At the RPBE + transition-state theory with r2SCAN vibrations level, AlCu3 (space group #59) (0.2 at.% excess Al, with the a axis shorter than b) (remark: the same calculation in r2SCAN missed its lab check on diffusion in compounds; leaves out a mechanism that could be faster; a lower path may exist) shows a -d ln D/d(1/kBT) at 300 °C, D being the net-transport (not tracer) diffusivity of Cu along a of 1.55 eV, a lg D of Cu parallel to a at 100 °C, mass-transport diffusivity rather than tracer diffusivity, D in cm² s⁻¹ of -22.8, a lg D of Cu parallel to a at 300 °C, mass-transport diffusivity rather than tracer diffusivity, D in cm² s⁻¹ of -15.6 and a lg D of Cu parallel to a at 400 °C, mass-transport diffusivity rather than tracer diffusivity, D in cm² s⁻¹ of -13.5.

According to r2SCAN + transition-state theory with r2SCAN vibrations, AlCu (space group #12) (0.2 at.% excess Cu, cell with β = 125°) (remark: this method missed its lab check on diffusion in compounds; leaves out a mechanism that could be faster; a lower path may exist) has an activation energy for net-transport (not tracer) diffusion of Cu along the b axis at 300 °C of 1.71 eV, a log10 of the mass-transport (non-tracer) diffusion coefficient of Cu along the b axis in cm²/s at 100 °C of -25.2, a log10 of the mass-transport (non-tracer) diffusion coefficient of Cu along the b axis in cm²/s at 300 °C of -17.2, a log10 of the mass-transport (non-tracer) diffusion coefficient of Cu along the b axis in cm²/s at 400 °C of -14.9, a D0 of Cu for net transport (not tracer), ∥ b of 0.007 cm²/s and a Va of D_Cu parallel to the b-axis (net-transport diffusivity, not tracer) of -0.04 atomic volumes.

At the r2SCAN + transition-state theory with r2SCAN vibrations level, Al3Cu2 (space group #164) (stoichiometric crystal) (remark: this method missed its lab check on diffusion in compounds; a lower path may exist) shows an Ea(Cu, ⊥ c, 300 °C) for net transport, non-tracer of 1.52 eV, a log10 of the mass-transport (not tracer) diffusion coefficient of Cu in cm²/s at 100 °C in the basal plane of -21.7, a log10 of the mass-transport (not tracer) diffusion coefficient of Cu in cm²/s at 300 °C in the basal plane of -14.6, a log10 of the mass-transport (not tracer) diffusion coefficient of Cu in cm²/s at 400 °C in the basal plane of -12.6, a D0 of Cu for net transport (not tracer), ⟂ c of 0.06 cm²/s and a ΔV* for Cu diffusion ⊥ c (net transport, not tracer) of 1.00 atomic volumes.